crystal; system; functional; remark; out-of-plane IR intensity per cell [km/mol]
otherwise H-saturated Si(110) surface; band of the Si-H stretch of SiH bonded to three Si (2 modes per cell) at the reacting site after the step SiH3CH3(g) → SiH2CH3* + H* (at two bonded surface atoms (bare Si and bare Si)), 1.3 nm² surface cell; PBEsol; "not checked against measurements; the product may have lower forms"; 14
a-SiO₂ with 4.1 surface OH sites per nm²; band of the O-H stretch of weakly hydrogen-bonded OH bonded to Si (one mode per cell) at the reacting site after the step O-H* + Si2Cl6 → O-Si(SiCl3)Cl2* + HCl (SiCl3 = trichlorosilyl), 1.5 nm² surface cell; rev-vdW-DF2; "not checked against measurements; one small patch, and a learned potential made the glass; the product may have lower forms"; 26